Crystal	System	Functional	Remark	Result
amorphous Al₂O₃ bearing 7.2 OH groups per square nanometer	N atom (in C12H31MoN4; bonded to C and Mo; one of 2 alike) of reacted Mo(NtBu)2(NMe2)2 (turned into C12H31MoN4 (with H from the slab, on O)), areal coverage of 0.45 per square nanometer	PBEsol ΔSCF on r2SCAN+rVV10 geometries	its lab check passed, but had no case like this; one small patch, and a learned potential made the glass; the surface is metastable, as it has a lower form; other products may be lower	binding energy Eb of the nitrogen 1s level with respect to the vacuum level of the surface without adsorbates (calibrated to one measured line) 402.88 eV
(0001) face of hexagonal-phase La₂O₃ after hydroxylation, with OH at an areal density of 10.0 nm⁻²	N atom (in C12H29N3Ta; bonded to 2 C and Ta; one of 2 alike) of the adsorbed product of the step O-H* + Ta(NtBu)(NEt2)3 → O-Ta(NtBu)(NEt2)2* + HNEt2, areal coverage of 0.83 per square nanometer	r2SCAN ΔSCF on r2SCAN+rVV10 geometries	its lab check passed, but had no case like this; one of several forms of this termination; the surface is metastable, as it has a lower form; the product may have lower forms; a little less sure, as it converged slowly	binding energy Eb of the nitrogen 1s level with respect to the vacuum level of the surface without adsorbates (calibrated to one measured line) 401.24 eV
fluorinated monoclinic HfO2(001), with 7.6 bridging F per nm²	N atom (bonded to H and 2 Si) of intact adsorbed SiMe3(NHSiMe3), coverage 0.95 per nm²	HSE06 ΔSCF on r2SCAN+rVV10 geometries	its lab check passed, but had no case like this; one of several forms of this termination; the surface is metastable, as it has a lower form	binding energy Eb of the nitrogen 1s level with respect to the vacuum level of the surface without adsorbates (calibrated to one measured line) 403.16 eV
AlN(101̄0) with one NH₂ on each surface Al atom and one H on each surface N atom	surface N atom (bonded to Al, and to Ti of the adsorbate; accepting an H bond from N; 0.1 Å below the adsorbate-free surface's top heavy atom) beside the adsorbed product of the step N-H* + TiCl4 → N-TiCl3* + HCl, areal coverage of 1.08 per square nanometer	PBEsol ΔSCF on r2SCAN+rVV10 geometries	its lab check passed, but had no case like this; the product may have lower forms	binding energy Eb of the nitrogen 1s level with respect to the vacuum level of the surface without adsorbates (calibrated to one measured line) 399.47 eV; ΔEB(N 1s) relative to the substrate line -1.48 eV
p(2×2) asymmetric-dimer reconstruction of clean Ge(100)	N atom (bonded to 2 C and Zr, and to Ge of the surface; one of 2 alike) of intact adsorbed Zr(NMe2)4, areal coverage of 0.78 per square nanometer	HSE06 ΔSCF on r2SCAN+rVV10 geometries	its lab check passed, but had no case like this	binding energy Eb of the nitrogen 1s level with respect to the vacuum level of the surface without adsorbates (calibrated to one measured line) 403.71 eV
α-cristobalite SiO₂ (101) with silanol number αOH = 4.9 nm⁻² (single silanols)	N atom (in C9H24N3O3Zr; bonded to 2 C and Zr; one of 3 alike) of the adsorbed product of the step O-Zr(NEtMe)3* + O3 → O-Zr(NEtMe)2(NMeCHMe-OOOH)* (earlier: Zr(NEtMe)4 binds at O-H and loses NEtMe as HNEtMe), areal coverage of 0.61 per square nanometer	r2SCAN ΔSCF on r2SCAN+rVV10 geometries	its lab check passed, but had no case like this; the product may have lower forms	binding energy Eb of the nitrogen 1s level with respect to the vacuum level of the surface without adsorbates (calibrated to one measured line) 402.81 eV
clean C54 TiSi₂(001) surface	N atom (in C9H24N3Ti; bonded to 2 C and Ti; one of 2 alike) of reacted Ti(NEtMe)4 (split into C9H24N3Ti (on Si and Ti) and C3H8N (on Ti)), areal coverage of 0.64 per square nanometer	RPBE ΔSCF on r2SCAN+rVV10 geometries	its lab check passed, but had no case like this; the thin slab distorts; the surface is metastable, as it has a lower form; other products may be lower	N 1s core-level binding energy relative to EF (calibrated against one experimental peak) 397.83 eV
TaN(001)/m-HfO₂(001)/TaN(001) MIM structure	N atom (bonded to 1 Ta at 1.97 Å and 2 Hf at 2.02 to 2.08 Å; 0.2 Å from the defect's centre; 1.9 Å into the monoclinic HfO2(001) from the electrode's outer plane) at an O vacancy (2.0 Å into the monoclinic HfO2(001) from the electrode's outer plane) in a stack	LAK ΔSCF on r2SCAN geometries	atoms' shifts narrowly missed their lab check; one small model of the interface; the stack has a lower, rebuilt form; atoms move off their sites	N 1s BE (vs. EF, calibrated to one measured line) 396.56 eV; shift in the nitrogen 1s binding energy from its average in the interior of the electrode in the structure without the defect -1.07 eV